Computed values

| crystal | symmetry | system | theory | remark | result |
|---|---|---|---|---|---|
| tetragonal InPd4PtGe | P4/mmm, #123 | - | v2-sregTM | - | calculated energy gap 0.0 eV |
| orthorhombic HgCd2MgSe4 | Pmm2, #25 | Cd_{Hg}⁰ defect, supercell size: 32 atoms, reference: pure elements | r²SCAN | - | energy of formation -1.1 eV |
| monoclinic Cu2Ge3O8 (1 0 0) | C2/m, #12 | 4.8 Å thin film | r²SCAN+D3(BJ) | not the ground state | total magnetic moment per atom 0.2 μB per atom |
| monoclinic Zn2HgCd2S5 (0 1 0) | Cm, #8 | 7.9 Å thin film | LDA | - | calculated lowest direct band-gap energy E_dir 1.514 eV |
| monoclinic TiHfS4 | C2/m, #12 | two-dimensional (2D) nanosheet, 2 ML | SCAN+rVV10 | - | electron affinity (EA) 5.7 eV |
| CaPb2Br6 | - | Se substituting for Br (next to 3 Pb) in a sheet, 1 in 18 | GGA-PBEsol | - | ionization potential (IP) 6.5 eV |
| monoclinic Cu2Ag3La2 | C2/m, #12 | Pb_{Ag} defect (11-fold site), sublattice concentration 1/12 | HSE | - | density of states N(E) averaged over approximately EF ± 0.4 eV 0.477 states/eV per atom |
| tetragonal In8Sr (1 0 0) | I4/mmm, #139 | 9.8 Å thin film | HSE | doubtful: it includes the strain energy of another functional's geometry | E_surf 0.3 J/m^2 |
| trigonal Cd2RbCsP2 | P-3m1, #164 | V_{Rb}⁰ defect, supercell size: 24 atoms, reference: pure elements | r²SCAN | doubtful | energy of formation 2.2 eV |
| In6P5As | Pm | S substituting for P (site 2 of 5), 1 in 10 | TPSS | doubtful: it includes the strain energy of another functional's geometry | substitution energy 0.0 eV |
| Mg2VBr6 | C2/m | sheet, 2 layers | r²SCAN+D3(BJ) | - | total magnetic moment per atom 0.3 μB per atom |
| Al7Ag3 | - | (110) thin film, t_film ≈ 12 Å, surface ∥ parent {551}_cubic, outermost Al → Sn | HSE | - | work function φ 4.2 eV |